Calculated properties

At the PBE+D3(BJ) level, In4GaP5 [Imm2, No. 44] shows an electron band mass of 0.07 mₑ.
According to GGA-PBE, SnSi2GeO8 [Pmmm, No. 47] has an electron band mass of 0.26 mₑ.
According to LDA, W3MoS2O6 [Cm, No. 8] has an electron band mass of 0.73 mₑ.
At the WC level, BN [P-6m2] shows an electron band mass of 0.84 mₑ.
At the mBJ level, SnSiO4 [C2, No. 5] shows an electron band mass of 0.90 mₑ.
According to GGA-PBEsol, ScAlO3 [C2/m] has an electron band mass of 1.30 mₑ.
At the mBJ level, Na2Bi2S3O [Imm2] shows an electron band mass of 0.45 mₑ.
According to r²SCAN, BiSb3Se4Te2 [Pm, No. 6] has an electron band mass of 0.12 mₑ.
According to LDA, Hf2SnS6 [C2/m, No. 12] has an electron band mass of 0.59 mₑ.
At the AM05 level, InGa2Al2Sb2As3 [Cm, No. 8] (remark: doubtful: the gap is so narrow that the bands may be inverted) shows an electron band mass of 0.03 mₑ.
At the GGA-PBEsol level, Al4TaNb3O16 [Immm] shows an electron band mass of 0.86 mₑ.
At the r²SCAN level, TiGe2SiO8 [Pmmn, No. 59] shows an electron band mass of 1.17 mₑ.